| compound | space group | system | method | result |
|---|---|---|---|---|
| trigonal TaWCo4(10-10) | No. 164 | 8.1 Å thick | r²SCAN | DOS within ~0.2 eV of EF 1.286 states/eV per atom |
| cubic Co3Ni | No. 221 | - | rev-vdW-DF2 | DOS within ~0.2 eV of EF 1.090 states/eV per atom; spin polarization around the Fermi energy -72.55 %; largest single-site spin moment (m_max) 1.635 μ_B |